| Formula | Space group | Functional | net magnetic moment μ [Bohr magnetons per atom] |
|---|---|---|---|
| CoSbTe | #14 | r2SCAN | 0.0 |
| Mg2Zr3Sn3N | P63/mcm | r2SCAN | 0.0 |
| BiIn16V15O64 | #1 | r2SCAN | 0.0 |
| KB3C3N2 | #187 | r2SCAN | 0.0 |
| Sr4Ru7Sb8 | #12 | r2SCAN | 0.0 |
| SnTaS2 | #166 | PBEsol | 0.0 |
| La3NbO7 | Cmcm | r2SCAN | 0.0 |
| BiTeOF7 | #9 | HSE06 | 0.0 |